{"compound": "CsLa(SeO3)2", "space_group": "C2/c", "method": "r2SCAN meta-GGA", "distance to the next valence band [eV]": 0.00}
{"compound": "V2Fe3", "space_group": "I4/mmm", "method": "r2SCAN meta-GGA", "site moments (V) [μB]": -1.41}
{"compound": "Hf4AlSi", "space_group": "I422", "method": "r2SCAN meta-GGA", "reflectance (450 nm) [%]": 48, "reflectance (550 nm) [%]": 46, "reflectance (633 nm) [%]": 47, "reflectance (650 nm) [%]": 47}
{"compound": "intermetallic ZrPd2Au", "space_group": "Pmmn", "method": "r2SCAN meta-GGA", "quadrupole coupling size (Pd) [MHz]": 18.1, "highest NQR line (Pd) [MHz]": 5.31}
{"compound": "ordered Na0.5Li1.5RhO3", "space_group": "C2/m", "method": "r2SCAN meta-GGA", "mean Bader basin volume (Na) [Å³]": 6.8, "mean Bader basin volume (Li) [Å³]": 3.1, "mean Bader basin volume (Rh) [Å³]": 10.8, "mean Bader basin volume (O) [Å³]": 12.7}
{"compound": "NiRh2Pt", "space_group": "I-4m2", "method": "r²SCAN + spin-orbit coupling", "magnetic anisotropy constant [MJ/m³]": 3.23, "magnetic anisotropy energy [meV per magnetic atom]": 1.1, "magnetic anisotropy field [T]": 22, "magnetic hardness parameter": 5.47, "bound on the energy product [kJ/m³]": 27, "spin magnetisation [T]": 0.37}
{"compound": "intermetallic La6In5Sn", "space_group": "Immm", "method": "r2SCAN meta-GGA", "interband ε2 (3 eV)": 9.8, "interband ε2 (5 eV)": 5.9}
{"compound": "barium magnesium gallium silicide (Ba2Mg4GaSi3)", "space_group": "P-4m2", "method": "r2SCAN meta-GGA", "colour CIELAB (L*)": 70, "colour CIELAB (a*)": -3, "colour CIELAB (b*)": -7, "colour CIELAB (C*)": 8}